Formula	Case	Method	Remark	Shortest Ti–O bond length [Å]	Length of the longest titanium–oxygen bond [Å]	Bond length between surface Ti and adsorbate O [Å]
bare (101) surface of anatase TiO$_2$	surface Ti atom (bonded to 5 O, and to O of the adsorbate; 0.6 Å below the adsorbate-free surface's top heavy atom) beside intact adsorbed MoO2Cl2, at a coverage of 0.86/nm²	r2SCAN+rVV10	partly dissociated, with a bond stretched by over 18%	1.81	2.07	2.17